Calculated properties

At the r²SCAN + one-dimensional multiphonon theory with HSE06 coupling level, Ta in an interstitial position (Ta_i) in corundum (Al2O3) (spin magnetic moments of 2 and 1 μB in charge states -1 and -2, respectively, metastable in charge state -2) (remark: one charge is never the lowest (negative U); the spin is unsure; other routes probably dominate; such values missed their lab check badly, and real capture can be far faster) shows a direct multiphonon capture cross-section at 300 K (electron capture at charge -1) of 2.4e-19 cm².
According to PBE0-D4//rev-vdW-DF2, solid Pd(C11H11N2)(hfac) (C11H11N2 has SMILES Cc1cc(C)c(-c2ccccn2)[n-]1) (molecular crystal, space group P21/c, 4 formula units per primitive cell, an ordered model of a disordered crystal) (remark: the same calculation in rev-vdW-DF2 missed its lab check on differences between like compounds) has a static sublimation energy (no vibrations) of 136.4 kJ/mol, a sublimation enthalpy at 298 K (estimated as the static energy minus 2RT) of 131.5 kJ/mol and a D4 dispersion part of the static sublimation energy of 156.0 kJ/mol.
According to r²SCAN+rVV10, the reaction Si2H6(g) + Cl* → SiH3* + SiH3Cl(g) (exchange with a surface group; the two bonds swap partners) at a surface Sn atom next to Ge on Cl-passivated Ge(001)-(2×1) (2.56 nm² simulation cell) has a length of the new Si-Sn bond in the product of 2.59 Å.
At the r²SCAN+rVV10 on rev-vdW-DF2 geometries level, an ordered monolayer of the carboxylic acid C8H8O2 (R-COOH → RCOO* + H*, R = benzyl, H* on a surface anion) on bare anatase TiO2(101) (3.45 molecules per nm², 2 per cell) (remark: this kind of calculation missed its lab check; such changes were mostly too negative) shows a change in work function on coating (the step in the vacuum level, with no band bending) of -1.14 eV.
According to HSE06, O_i near the o-HfO2(100)/a-SiO2 interface (0.1 Å into the orthorhombic HfO2 from interface 1, bonded to 4 Hf at charge +1, bonded to 3 Hf at charge -2) (remark: one site in one model; the defect moves or rebonds away from this site) has a net spin moment (charge state +1) of 1 μB, a length of the O atom's shortest bond, to Hf (charge state +1) of 2.130 Å, an intrinsic atomic orbital (IAO) charge of the O atom (charge state +1) of -0.83 e and a largest Hirshfeld spin of one atom, on O (charge state +1) of 0.54 μB.
According to PBEsol ΔSCF on r²SCAN+rVV10 geometries, an N atom (in C4H12NSi; bonded to 2 C and Si, and to Hf of the surface) of the adsorbed product of the step SiH2(NEt2)2 → SiH2(NEt2)* + NEt2* on clean m-HfO2(-111) (adsorption density 0.76 nm⁻²) (remark: its lab check passed, but had no case like this; the product may have lower forms) has a core-level N 1s binding energy (from the vacuum level of the adsorbate-free surface, calibrated to one measured line) of 404.48 eV.
At the r2SCAN level, a single interstitial Ta atom in a-Ru50Ti50 (starting positions at the largest voids, after relaxation, mean over sites) (remark: this method missed its lab check; a learned potential made the glass; single hops understate the barrier to diffusion) shows a barrier of the easiest single hop of 1.12 eV.
At the r2SCAN level, the Na-vacancy pair (Na_Sn–Va_O) in α-SnO (charge +1, atom: O with 3 Sn at 2.13 to 2.18 Å and 1 Na at 2.27 Å, 2.3 Å from the defect) shows a Bader charge of O (ground state) of -1.32 e and a change in the Bader charge of O (from the perfect crystal) of 0.00 e.
At the HSE06 on r²SCAN geometries level, a Ga atom (bonded to 5 O at 1.87 to 2.01 Å) in amorphous 1:2:1 indium-gallium-zinc oxide (quenched structure 7, no defects) (remark: such values missed their lab check; a learned potential made the glass) shows a quadrupole coupling C_Q of ⁷¹Ga of -24.7 MHz.
According to rev-vdW-DF2, the reaction Ni(tmeda)Cl2* → Ni(tmeda)Cl* + Cl* on Al/Ni-terminated NiAl(110) precovered with 6.1 Cl per nm² (1.64 nm² cell, tmeda: tetramethylethylenediamine) (remark: this method missed its lab check on clean surfaces' barriers; the barrier may be too high, as the path starts above the reactants' lowest state; the layer rearranges into a higher form than its reference, and a lower one may exist; the search may have missed a lower arrangement of the layer; no saddle was found on the path) has an energy of the proposed path's top above the adsorbed reactant of 0.55 eV and an energy of the proposed path's top less that on the clean surface, both relative to the gas of 0.10 eV.
At the transition-state theory on rev-vdW-DF2//r²SCAN+rVV10 level, the reaction N-HfCl3* + N2H4 → N-HfCl2(NHNH2)* + HCl (co-reactant's ligand exchange; following N-H* + HfCl4 → N-HfCl3* + HCl; the grafted Hf is bonded to one N and three NH2 of the surface) on β-Si3N4(0001) substrate with reactive-site densities of 6.0 NH2/nm² and 6.0 NH/nm² (1.50 nm² simulation cell) (remark: r2SCAN+rVV10 missed its lab check on barriers; a higher saddle may lie on the way; the products lie above the transition state; this method's largest rise lies between other states) shows a log10 of the rate constant of crossing the barrier in s⁻¹ (from an intermediate, 100 °C) of -0.4 and a log10 of the rate constant of crossing the barrier in s⁻¹ (from an intermediate, 200 °C) of 2.4.
According to r²SCAN on r²SCAN+rVV10 geometries, a Si atom (bonded to H and 3 Cl, and to O of the surface) of intact adsorbed SiHCl3 on bare monoclinic ZrO2(-111) (coverage 0.75 per nm²) (remark: at best metastable, as a reacted form is lower) has a Bader charge of Si (ground state) of 2.91 e, a Bader charge of Si (with the core hole, counting its charge) of 2.31 e and an adsorbate's gain of Bader electrons with the core hole (which overstates the charge transfer) of 0.36.